Simulation summary

crystal & symmetry & system & theory & remark & result \\
\hline
Cu at the Σ11 (113)[1-10] symmetric tilt grain boundary in fcc Rh & - & substituting for Rh, 2.78 solute atoms per nm² & PBEsol + Landauer transport & the same calculation in r2SCAN missed its lab check on pure metals' clean boundaries; may not be converged & impurity-induced excess boundary resistance (resistance × area) 0.089 fΩ m²; specific resistance (resistance × area) 0.290 fΩ m²; mean electron reflectivity 40.5 %; Landauer conductance divided by cross-sectional area 1.395 ×10¹⁵ S/m² \\
wurtzite AlN doped with La (8.33% of all cation sites), with the dopants restricted to alternating c-planes & - & no applied stress or strain, modeled with an Al₄₄La₄N₄₈ cell & HSE06 & the same calculation in r2SCAN+rVV10 missed its lab check & electromechanical coupling coefficient k_t² 4.8 % \\
the aqueous cleavage of the Si-Ge bond of SiH2(GeH3)-GeH3 (a cluster model of SiGe) by H2F3⁻ & - & 3 further explicit waters, etchant at 1 mol/L, associative path & LC-ωPBE-D3(BJ)/SMD//B3LYP-D4 & this method missed its lab check; the change with temperature is unreliable; ωB97M-V's barriers for Ge and SiGe are far above those from measured etch rates & common logarithm of the transition-state theory (TST) rate per bond per second in 1 molar etchant at 80 °C -5.1 \\
amorphous In-Zn mixed oxide with a molar In-to-Zn ratio of 1:3 & - & O atom (neighbours Zn at 1.96 Å (which has 4 O), Zn at 2.05 Å (4 O), In at 2.07 Å (5 O), Zn at 2.36 Å (5 O), Zn at 2.44 Å (5 O)), defect-free quenched configuration #2, spectral broadening 1 eV, measured ZnO peak used as the energy calibration standard & r²SCAN with half a core hole & not checked against measurements; a learned potential made the glass & O K-edge XANES peak height (absolute cross section, peak 1 of 4) 1.00 Mb; O K-edge XAS intensity at the top of peak 2 of 4 (as a cross section) 1.03 Mb; oxygen K-edge X-ray absorption cross section at peak 3 of 4 0.47 Mb; σ_abs at the 4th of 4 O K-edge maxima 0.46 Mb \\
H₂F₃⁻-mediated Si–O bond scission in the SiO₂ model cluster Si(OSiH₃)₂F-OSiH₃ in water & - & plus 3 explicit H2O, etchant conc. 1 M, proceeding associatively & LC-ωPBE-D3(BJ)/SMD//B3LYP-D4 & this method missed its lab check & G(reactant complex) − G(separated reactants) at 25 °C 32.4 kJ/mol; ΔG‡(TS1) vs. separated reactants (Si–F formation + H transfer, 25 °C) 51.3 kJ/mol; G_rel of the intermediate (adduct, 25 °C, separated reactants as reference) 23.3 kJ/mol; ΔG(TS2, Si–O cleavage + 2 H transfers) vs. separated reactants at 25 °C 54.9 kJ/mol; Gibbs energy ΔG of the post-reactive complex relative to the reactants at infinite separation (25 °C) 12.7 kJ/mol \\
Co(CO)(NO)* → Co(CO)* + NO* on Co/Si-terminated CoSi₂(110) & - & - & r²SCAN+rVV10//rev-vdW-DF2 & this method puts whole depositions too far uphill & ΔEr (each adsorbed species calculated separately) -1.00 eV \\
Ba₅Al₅Sn & P-6m2, no. 187 & DFT-r2SCAN optimised crystal structure & r²SCAN with spin–orbit coupling & - & Sharvin conductance per unit area through the (0001) plane 0.124 ×10¹⁵ S/m²; Sharvin conductance per unit area through the (10-10) plane 0.151 ×10¹⁵ S/m²; Sharvin conductance per unit area through the (11-20) plane 0.158 ×10¹⁵ S/m²; Sharvin conductance per unit area through the (10-11) plane 0.160 ×10¹⁵ S/m² \\
gaseous Zr(NMe2)2 & - & name: bis(dimethylamido)zirconium & ωB97M-V//ωB97X-D3(BJ) & a ground state's spin is unsure; spin-contaminated; not a one-electron transition, so may not be a spectrum's first strong band & E(cation//cation) − E(cation//neutral) -0.19 eV \\
F dopant on the O site at the 180° (010) domain wall in orthorhombic Pca2_1 HfO₂ & - & opposite tetragonal-mode signs in the two domains, no polar-layer offset (locally Pbca), q = +1, defect at nonpolar parent coordinates (0.25, 0.25, 0.25), 4-coordinate O site, 53 Å² of DW per defect, DW motion with O crossing the cation plane & HSE06 on r²SCAN+rVV10 geometries & not checked against measurements; uncorrected for its images' field, which can attract the wall & Ea for the wall step through the defect, easier direction 1.024 eV; barrier to the wall stepping through the defect in the less favourable direction 1.063 eV; overall DW propagation barrier across the defect site (easier direction) 1.080 eV; overall activation energy for the domain wall to cross the defect, harder direction 1.080 eV \\
diamond cubic Si & Fd-3m & Al on Si's site next to interstitial Cr, charge +1, spin 2, about Cs symmetry, nucleus: Si with 4 Si at 2.33 to 2.36 Å, 4.86 Å from the atom with the most spin, mean of 2 alike & HSE06 & the isotropic part lacks core polarization & ²⁹Si principal hyperfine coupling constant (smallest in magnitude) -4.72 MHz; ²⁹Si A-tensor principal component of second-largest magnitude -4.83 MHz; largest-magnitude principal value of the ²⁹Si hyperfine tensor -5.69 MHz \\
a-InGaZnO₄ & - & O atom (bonded to 1 In, 1 Ga and 1 Zn; 3.04 Å from the defect) at an O vacancy (charge +2; the missing O was bonded to 2 In and 1 Ga; nearest metals In at 2.3 Å, In at 2.5 Å, Ga at 3.0 Å, In at 3.2 Å and Ga at 3.4 Å) & r2SCAN & such values missed their lab check; a learned potential made the glass & ¹⁷O quadrupolar coupling constant C_Q 5.03 MHz; electric field gradient asymmetry parameter 0.64 \\
aqueous-phase conversion of [VO(O₂)₂(H₂O)]⁻ to [VO(O₂)₂(OH)]²⁻ with release of H⁺ & - & ligand, in any protonation state: peroxide & PBE0-D3(BJ)/SMD//B3LYP-D4 with 12 explicit outer waters & the same calculation in ωB97M-V/SMD missed its lab check; the method's mean absolute error on like measurements is 2.2 log units & pK_a at 25 °C 8.4 \\